Simulation summary

## cubic BaSnO3 (100) grown on cubic CaO (100)
r²SCAN+rVV10 results
work of separation (WoS): 1.45 J/m²
d_min (film–substrate): 2.09 Å
potential step due to the interface dipole: 1.24 eV

## cubic CaTe (100) grown on tetragonal AlInP2 (001) [zincblende (100)]
r²SCAN+rVV10 results
work of separation (WoS): 0.508 J/m²
d_min (film–substrate): 2.88 Å
potential step due to the interface dipole: -0.565 eV

## tetragonal TiAlN2 (001) [rock salt (100)] grown on γ-Li3PO4 (101)
r²SCAN+rVV10 results
remark: this method failed a lab check: work of separation
work of separation (WoS): 1.15 J/m²

## cubic CuCl (110) grown on tetragonal SnO2 (100)
r²SCAN+rVV10 results
work of separation (WoS): 0.714 J/m²
d_min (film–substrate): 1.90 Å
potential step due to the interface dipole: -1.07 eV

## cubic SrMg (110) grown on tetragonal CuAl2 (110)
r²SCAN+rVV10 results
work of separation (WoS): 1.77 J/m²
d_min (film–substrate): 2.62 Å
Φ(film) − Φ(substrate): -1.58 eV

## tetragonal Sr2Nb5O9 (001) grown on tetragonal InGaAs2 (001) [zincblende (100)]
r²SCAN+rVV10 results
remark: this method failed a lab check: work of separation
work of separation (WoS): 1.14 J/m²

## hcp Tl (10-10) grown on orthorhombic Bi2SiO5 (100)
r²SCAN+rVV10 results
remark: this method failed a lab check: work of separation
work of separation (WoS): 0.775 J/m²

## cubic LiBr (100) grown on half-Heusler ThNiSn (110), fit 2
r²SCAN+rVV10 results
work of separation (WoS): 0.631 J/m²
d_min (film–substrate): 2.66 Å
potential step due to the interface dipole: -0.300 eV

## hexagonal La (0001) grown on X1-La2SiO5 (010), fit 2
r²SCAN+rVV10 results
remark: this method failed a lab check: work of separation
work of separation (WoS): 1.20 J/m²

## orthorhombic NiSi (001) grown on tetragonal Cu2HgGeS4 (103)
r²SCAN+rVV10 results
remark: this method failed a lab check: work of separation
work of separation (WoS): 1.56 J/m²

## cubic TiN (100) grown on tetragonal TlInSe2 (211)
r²SCAN+rVV10 results
remark: this method failed a lab check: work of separation
work of separation (WoS): 0.659 J/m²

## P42/mnm MoO2(100) on F-43m CdSe(110)
r²SCAN+rVV10 results
remark: this method failed a lab check: work of separation
work of separation (WoS): 0.594 J/m²

## Fm-3m Au(111) on Pnma InSbS3(001)
r²SCAN+rVV10 results
remark: this method failed a lab check: work of separation
work of separation (WoS): 0.533 J/m²

## antiperovskite K3OI (100) grown on cubic SrO (100)
r²SCAN+rVV10 results
work of separation (WoS): 0.900 J/m²
d_min (film–substrate): 2.51 Å
potential step due to the interface dipole: -0.679 eV

## cubic Rb2Te (111) grown on fluorite CaF2 (111)
r²SCAN+rVV10 results
work of separation (WoS): 0.171 J/m²
d_min (film–substrate): 2.89 Å
potential step due to the interface dipole: -0.361 eV

## Pmmn Ag3Sn(001) on P-3m1 Ge2Sb2Te5(0001)
r²SCAN+rVV10 results
remark: this method failed a lab check: work of separation
work of separation (WoS): 0.518 J/m²

## fcc Pb (100) grown on fcc Cu (100)
r²SCAN+rVV10 results
work of separation (WoS): 2.00 J/m²
d_min (film–substrate): 2.83 Å
Φ(film) − Φ(substrate): -0.718 eV

## bcc Ta (110) grown on zinc-blende AlSb (110)
r²SCAN+rVV10 results
remark: this method failed a lab check: work of separation
work of separation (WoS): 2.50 J/m²

## Fdd2 Y3Ge5(001) on P4mm BaTiO3(100)
r²SCAN+rVV10 results
remark: this method failed a lab check: work of separation
work of separation (WoS): 1.31 J/m²

## α-Li3N (11-20) grown on tetragonal BaTiO3 (100), fit 2
r²SCAN+rVV10 results
work of separation (WoS): 2.90 J/m²
d_min (film–substrate): 1.78 Å
potential step due to the interface dipole: -2.31 eV

## tetragonal BaSrTi2O6 (100) [perovskite (110)] grown on tetragonal CuInSe2 (110)
r²SCAN+rVV10 results
work of separation (WoS): 0.981 J/m²
d_min (film–substrate): 2.00 Å
potential step due to the interface dipole: -1.65 eV

## In (101) coating on WC-terminated W2C (110)
r²SCAN+rVV10 results
interfacial cleavage energy: 2.46 J/m²
metal–substrate work of adhesion W_a (not exceeding 2σ_metal): 1.03 J/m²
θ_c: 0 °
equilibrium interfacial distance d_0: 1.90 Å

## tetragonal PaAs2 (001) grown on hexagonal Ru (10-10)
r²SCAN+rVV10 results
work of separation (WoS): 3.60 J/m²
d_min (film–substrate): 2.37 Å
Φ(film) − Φ(substrate): -0.215 eV

## Nb(110) on Nb2C(0001) (anti-CdI2 structure)
r²SCAN+rVV10 results
interfacial cleavage energy: 5.07 J/m²
metal–substrate work of adhesion W_a (not exceeding 2σ_metal): 4.96 J/m²
θ_c: 0 °
equilibrium interfacial distance d_0: 2.45 Å

## hexagonal CdSe (10-10) grown on cubic Li2Se (111)
r²SCAN+rVV10 results
work of separation (WoS): 0.522 J/m²
d_min (film–substrate): 2.44 Å
potential step due to the interface dipole: 1.66 eV

## cubic ZrO2 (110) grown on cubic KBr (100)
r²SCAN+rVV10 results
work of separation (WoS): 0.409 J/m²
d_min (film–substrate): 2.68 Å
potential step due to the interface dipole: 0.361 eV

## tetragonal CdZnTe2 (001) [zincblende (100)] grown on cubic CsH (100)
r²SCAN+rVV10 results
work of separation (WoS): 0.710 J/m²
d_min (film–substrate): 1.66 Å
potential step due to the interface dipole: 2.69 eV

## I41/a NbO2(100) on P63/mmc AgCoO2(10-12)
r²SCAN+rVV10 results
work of separation (WoS): 2.08 J/m²
d_min (film–substrate): 1.87 Å
potential step due to the interface dipole: -0.737 eV

## P6/mmm TaB2(0001) on R-3m MgAl2Se4(0001)
r²SCAN+rVV10 results
remark: this method failed a lab check: work of separation
work of separation (WoS): 0.846 J/m²

## F-43m AlP(110) on Fm-3m K2Pt(110)
r²SCAN+rVV10 results
work of separation (WoS): 1.17 J/m²
d_min (film–substrate): 2.53 Å
potential step due to the interface dipole: 2.50 eV

## hexagonal Dy (10-10) grown on tetragonal Ba2ZrO4 (001)
r²SCAN+rVV10 results
remark: this method failed a lab check: work of separation
work of separation (WoS): 1.27 J/m²

## Im-3m V(110) on P63/mmc WSe2(0001)
r²SCAN+rVV10 results
remark: this method failed a lab check: work of separation
work of separation (WoS): 1.44 J/m²